Computed values

formula & symmetry & case & theory & remark & computed energy gap [eV] \\
\hline
Ru4Pt3 & I4/mmm & - & r2SCAN+D3(BJ)-ATM+SOC & - & 0.00 \\
MnP-type PdGe & Pnma & (110) surface, 9.1 Å film & HISS & - & 0.00 \\
MgMnPd$_6$ & #107 & - & HSE06 hybrid DFT & - & 0.00 \\
Ba$_4$SbI$_5$ & #12 & - & HSE12 & - & 2.25 \\
GeSi$_5$ & #11 & - & HSE06 hybrid DFT & - & 1.10 \\
B$_7$N$_4$P$_3$ & #8 & - & HISS & doubtful: the k-points may have missed a band edge, or a crossing of bands & 1.64 \\
Y6Au5Sn & Cmmm & - & DFT (PBEsol) & - & 0.00 \\
HfIr$_2$Ga & #69 & - & SOGGA & - & 0.00 \\
Mg$_5$Pt$_3$ & #140 & (101)-oriented surface, d$_{slab}$ = 4.7 Å & HISS & - & 0.00 \\
RuNi$_4$Al$_5$ & #12 & - & HSE12s & - & 0.00 \\
Sr$_3$Ca$_3$V$_4$O$_{14}$ & #65 & - & HSE06 hybrid DFT & - & 0.00 \\
RhPt$_3$In & - & (001) thin film, ~8 Å slab cut parallel to {110} of the tetragonal parent structure, with Cd occupying the outermost In sites & HISS+SOC & - & 0.00 \\
TaTiSi$_2$ & - & (11-20) thin film, t$_{film}$ ≈ 7 Å, surface ∥ parent {110}_cubic, outermost Si → Ge & r2SCAN+rVV10 & - & 0.00 \\
V2IrC & - & (11-20) film, about 7 Å thick (on the ordered crystal's own axes) & r2SCAN meta-GGA & - & 0.00 \\
HfCoNiIn & #216 & - & AM05 & - & 0.00 \\
PbCd3Se4 & I-42m & - & HSE06 hybrid DFT & - & 1.83 \\
Cd$_2$PbGeP$_4$ & #82 & - & HSE06 hybrid DFT & - & 0.89 \\
Nb$_5$C$_2$ & #15 & (001)-oriented surface, d$_{slab}$ = 13.6 Å & HSE06 hybrid DFT & - & 0.00 \\
Y$_2$ScGe$_2$ & #127 & (100)-oriented surface, d$_{slab}$ = 3.6 Å & DFT-LDA & - & 0.00 \\
BaCaPb & P4/nmm & (100) surface, 10.5 Å film & N12-SX & - & 0.25 \\
W$_2$Mo$_5$ & #139 & - & HSE06 hybrid DFT & - & 0.00 \\
In6TeS2Se3 & Cm & sheet, 1 layer & HSE06+D3(BJ) & - & 2.27 \\
Ga$_4$AlIn$_3$As$_6$Sb$_2$ & #8 & - & r2SCAN meta-GGA & - & 0.21 \\
Sr$_5$N$_2$S$_2$ & #12 & - & HSE06 hybrid DFT & - & 1.70 \\